Simulation summary

tetragonal In<sub>3</sub>SnSe<sub>4</sub> (I4/mmm) by r2SCAN+rVV10 → reflectance (450 nm) 45 %, reflectance (550 nm) 33 %, reflectance (633 nm) 32 %, reflectance (650 nm) 34 %
monoclinic LaYIr (C2/m) by r2SCAN meta-GGA → reflectance (450 nm) 45 %, reflectance (550 nm) 39 %, reflectance (633 nm) 45 %, reflectance (650 nm) 46 %
tetragonal CaZn<sub>3</sub>Al (I4mm) by r2SCAN meta-GGA → reflectance (450 nm) 50 %, reflectance (550 nm) 65 %, reflectance (633 nm) 64 %, reflectance (650 nm) 67 %
hexagonal YRhAg (P6<sub>3</sub>/mmc) by r2SCAN meta-GGA → reflectance (450 nm) 58 %, reflectance (550 nm) 57 %, reflectance (633 nm) 56 %, reflectance (650 nm) 56 %
Zr3PdAl3Ge2 (P-62m) by r2SCAN meta-GGA → reflectance (450 nm) 48 %, reflectance (550 nm) 51 %, reflectance (633 nm) 55 %, reflectance (650 nm) 55 %
monoclinic Sr<sub>2</sub>Cu<sub>2</sub>Au (C2/m) by r2SCAN meta-GGA → reflectance (450 nm) 50 %, reflectance (550 nm) 54 %, reflectance (633 nm) 56 %, reflectance (650 nm) 57 %
tetragonal BaMgNiGa<sub>2</sub> (P4/mmm) by r2SCAN meta-GGA → reflectance (450 nm) 55 %, reflectance (550 nm) 58 %, reflectance (633 nm) 55 %, reflectance (650 nm) 54 %
rhombohedral YRh<sub>4</sub>Sn<sub>3</sub> (R-3m) by r2SCAN meta-GGA → reflectance (450 nm) 46 %, reflectance (550 nm) 44 %, reflectance (633 nm) 44 %, reflectance (650 nm) 45 %
hexagonal Sc<sub>4</sub>GaAlN<sub>2</sub> (P-6m2) by r2SCAN meta-GGA → reflectance (450 nm) 45 %, reflectance (550 nm) 49 %, reflectance (633 nm) 45 %, reflectance (650 nm) 45 %
CaMg2Cu (P4/nmm) by r2SCAN meta-GGA → reflectance (450 nm) 77 %, reflectance (550 nm) 83 %, reflectance (633 nm) 81 %, reflectance (650 nm) 81 %
NbRu3Ga2 (P4/mmm) by r2SCAN meta-GGA → reflectance (450 nm) 54 %, reflectance (550 nm) 53 %, reflectance (633 nm) 53 %, reflectance (650 nm) 53 %
trigonal Y<sub>3</sub>As<sub>2</sub>Se (P-3m1) by r2SCAN meta-GGA → reflectance (450 nm) 32 %, reflectance (550 nm) 26 %, reflectance (633 nm) 24 %, reflectance (650 nm) 22 %